[HSE06] scandium copper antimonide Sc₃Cu₃Sb₄ (space group I4̄3d): calculated bandgap = 0.55 eV
[PBEsol] aluminum molybdenum sulfide AlMo₆S₈ (space group P1): density = 5.42 g/cm^3, density of states at the Fermi level = 0.44 per eV per atom
[r²SCAN] chromium zirconium nitride Cr₄ZrN₅ (space group I4/m), (112) facet: surface energy σ = 2.08 J/m2
[PBEsol] platinum gallium telluride Pt₃Ga₂Te₂ (space group R3̄m): formation energy = -0.38 eV per atom
[HSE06] RbSr₃Cu₁₁CoO₁₆ (space group C2/m): formation energy = -1.17 eV per atom
[r²SCAN] diindium sulfide (In₂S) (space group P6₃/mmc), (0001) facet: surface energy σ = 0.14 J/m2
[r²SCAN] NaZr8TaC8Bi2 (space group P3m1): formation energy = -0.85 eV per atom
[r²SCAN] RaSi₅PN₉ (space group Cm): bulk modulus = 189 GPa
[r2SCAN, with faces that a learned potential relaxed and DFT didn't] Mn₅Si₃C (space group P6₃/mcm): formation energy of a 5 nm nanoparticle from MLIP-relaxed slabs (no DFT relaxation) = -0.066 eV per atom
[HSE06] CuSiAsS (space group P3m1): volume per atom = 19.3 Å³/atom
[r2SCAN+rVV10] lithium gallium carbide Li₂GaC₃ (space group P3̄m1): density = 2.92 g/cm^3, energy relative to competing phases = 95 meV per atom, cohesive energy = 4.97 eV per atom, density of states at the Fermi level = 0.20 per eV per atom
[the study of doping limits (r2SCAN+rVV10, against HSE06's band edges)] ZnTe (space group Pa-3): p-type Fermi-level pinning energy above the valence-band maximum = -0.58 eV, n-type pinning energy below the CBM = -0.01 eV
[r²SCAN] calcium rhenium oxide Ca₃Re₅O₂₀ (space group I4̄) (remark: the magnetic order is undecided): net spin moment = 0.04 μB per atom
[r²SCAN] CoSi4 (space group P4/mmm): bulk modulus = 153 GPa
[a learned potential (on structures that it relaxed and DFT didn't)] V2O5 (space group P4/n), ion: H, by: interstitial, directions: 3: MLIP hydrogen interstitial migration energy for three-dimensional diffusion = 0.41 eV
[r²SCAN] indium gallium aluminum oxide InGa₂AlO₆ (space group P2₁/m): volume per atom = 11.1 Å³/atom
[r2SCAN+rVV10] CsTh2Sb3 (space group P21/m): volume per atom = 37.6 Å³/atom
[r²SCAN] platinum copper germanide Pt₁₄CuGe (space group P4/mmm), (102) facet: surface energy σ = 1.70 J/m2
[r2SCAN+rVV10] CsSn₇Se₁₂S₂ (space group P3̄): G = 8 GPa, tensile modulus = 21 GPa
[r²SCAN] SrMg2Br6 (space group P-31m): G = 13 GPa, tensile modulus = 34 GPa
[HSE06] gallium aluminum nitride GaAl₄N₅ (space group R3m): K_HSE06 = 210 GPa, modulus of rigidity from HSE06 = 127 GPa, HSE06 Young's modulus = 317 GPa
[r²SCAN] strontium zinc hafnium oxide Sr₂₆Zn₁₂HfO₄₀ (space group Cm): density = 5.42 g/cm^3, energy relative to competing phases = 99 meV per atom, cohesive energy = 4.86 eV per atom
[r²SCAN] potassium hafnium sulfide KHf₂S₄ (space group P2₁/m): net spin moment = 0.00 μB per atom
[r2SCAN+U] gold molybdenum oxide Au₄MoO₅ (space group I4̄): net spin moment = 0.00 μB per atom